CaFe2Ti2P6O24 (R3) by r2SCAN+U and HSE06 -> ion-clamped dielectric constant 6.68, ε_ion 14.2, index of refraction 2.59, linear birefringence 0.197, reflectance in the transparent region below the gap 0.196, high-frequency polarizability α_∞ 68.5 Å³ per formula unit
TiS3 (Cmcm) by HSE -> ion-clamped dielectric constant 8.50, index of refraction 2.92, linear birefringence 0.878, reflectance in the transparent region below the gap 0.239, high-frequency polarizability α_∞ 12.9 Å³ per formula unit